Simulation summary

| Formula | Theory | Remark | Result |
|---|---|---|---|
| a-Ge$_{0.9}$Ta$_{0.1}$O$_{1.76}$N$_{0.2}$ on GaN | r2SCAN meta-GGA | a learned potential made the glass | gate insulator density ρ$_{ins}$ 4.016 g/cm^3 |
| largely disordered LuOs deposited on a-HfO$_2$, with 4.5 interfacial O atoms per nm² | r2SCAN meta-GGA | a learned potential made the glass; this method failed its lab check | effective work function 3.562 eV |
| W(110)/scheelite-structured LiYF$_4$(112) | r2SCAN+rVV10 | this method failed a lab check: a work of adhesion's change between two substrates | ideal work of separation 0.71 J m⁻²; work of adhesion (limited to the metal's work of cohesion) 0.71 J m⁻²; θ$_c$ 145 deg |
| P-3m1 Ta2C(0001) on P-31m BaSb2O6(10-11) | r2SCAN+rVV10 with HSE06 band edges | this method failed a lab check: a barrier's change between two metals on one substrate | electron barrier height 0.93 eV; hole barrier height 3.93 eV |
| NbCr$_2$ contact to Si(100) | r2SCAN with HSE06 band edges | this method failed its lab check | electron barrier height 0.52 eV; hole barrier height 0.60 eV |
| NbP(101) on a ZrSiO$_4$(100) substrate | r2SCAN+rVV10 | - | shortest nearest-neighbor distance across the interface 2.09 angstrom; interface dipole potential step ΔV 0.13 eV |
| HfMo$_2$ contact to ZnO(10$\bar{1}$0) | r2SCAN meta-GGA | - | γ$_{int}$ -1.79 J m⁻² |
| As$_2$Te$_3$(201) on a Cu$_2$HgSiTe$_4$(001) substrate | r2SCAN+rVV10 | - | ideal work of separation 0.29 J m⁻²; shortest nearest-neighbor distance across the interface 2.60 angstrom; interface dipole potential step ΔV -0.24 eV |
| Cmc21 Al4CO4(010) on Fm-3m CrN(100) | r2SCAN+rVV10 | - | ideal work of separation 1.10 J m⁻²; shortest nearest-neighbor distance across the interface 1.90 angstrom; interface dipole potential step ΔV 0.66 eV |
| Pd$_3$B(010) on a TaVO$_5$(100) substrate | r2SCAN+rVV10 | this method failed a lab check: work of separation | ideal work of separation 0.54 J m⁻² |
| VP contact to Si(111) | r2SCAN with HSE06 band edges | this method failed its lab check | electron barrier height 0.66 eV; hole barrier height 0.46 eV |
| ZrSSe/MoSi$_2$N$_4$ bilayer | r2SCAN+rVV10 | - | binding energy E$_b$ 16.57 meV/Å²; interlayer distance 3.38 angstrom; potential step due to the interface dipole 0.133 eV |